Simulation summary

At the LDA level, InGa2AsSb2 in I-4m2 shows a volume of 27.8 Å³/atom. According to GGA-PBE, monoclinic ordered W0.5Mo0.5Ge0.5Si1.5 in Cm ((001) in-plane biaxial strain of +3%) has a density of states within about 0.2 eV of the Fermi level of 0.184 states/eV per atom, an energy relative to the unstrained cell of 33.97 meV/atom and a mean in-plane stress, positive in tension of 11.84 GPa. At the GGA-PBEsol level, trigonal Co2NiGe6 in P-3m1 shows a formation energy of -0.24 eV/atom. According to r²SCAN, 4H-germanium carbide ((0001) in-plane biaxial strain of +2%) has a lattice constant a of 3.292 Å, a lattice constant c of 10.54 Å, a density of 5.684 g/cm³, a mean distance to the nearest neighbour of 1.987 Å, a shortest distance from C to its first shell of neighbours of 1.981 Å and a longest distance from C to its first shell of neighbours of 2.009 Å. At the GGA-PBE level, trigonal NbSn2S3Se3 in P3m1 (P = 0.5 GPa) shows a density of states within about 0.2 eV of the Fermi level of 0.263 states/eV per atom. According to PBE+D3(BJ), trigonal selenium ((0001) in-plane biaxial strain of +0.5%) has an energy relative to the unstrained cell of 0.067 meV/atom and a mean in-plane stress, positive in tension of 0.149 GPa. According to LDA, orthorhombic Hf3V2N5 in Immm (remark: doubtful) has a largest spin moment on one atom of 0.000 μB. At the MACE-MPA-0 (machine-learned potential) level, orthorhombic TiZr2O6 in Immm (P = 4 GPa) shows a volume of 10.6 Å³/atom. According to PW91, TaTiN2 in P-6 (on the lattice of TaVN2) has a density of states within about 0.4 eV of the Fermi level of 0.350 states/eV per atom. At the PBE+U level, EuCd4Zn in P-62m shows a lattice constant a of 10.67 Å and a lattice constant c of 4.415 Å. As measured, Si0.5Ge0.5 (alloy, amorphous) has an optical gap of 1.43 eV (film, hydrogenated a-Si,Ge:H, about 50 at.% Ge, magnetron sputtered, Tauc plot). At the GFN1-xTB (tight binding) level, monoclinic ordered Si0.5Ge0.5 in Cm ((001) in-plane biaxial strain of +1.2%) shows a theoretical band gap of 0.28 eV. According to GGA-PBE, TiSiC2 in Pm has a hole mass (harmonic mean over directions) of 2.447 m_e. According to GGA-PBE, orthorhombic disodium oxide (Na2O) in Pnma has a theoretical smallest direct gap of 1.783 eV. According to LDA (VWN), Sc2Ge2Se5 in P-3m1 has a hole mass (harmonic mean over directions) of 0.682 m_e. At the GGA-PBE level, TiPtSi in F-43m shows a Poisson's ratio (Hill average) of 0.326, a longitudinal speed of sound in a polycrystal of 5.511 km/s, a transverse speed of sound in a polycrystal of 2.799 km/s and an elastic Debye temperature of 362.0 K. According to PET-OMat-S (machine-learned potential), a freestanding sheet of SnSeS (+3% in-plane biaxial strain) has an energy relative to the unstrained cell of 16.36 meV/atom and a mean in-plane stress, positive in tension of 1.973 N/m.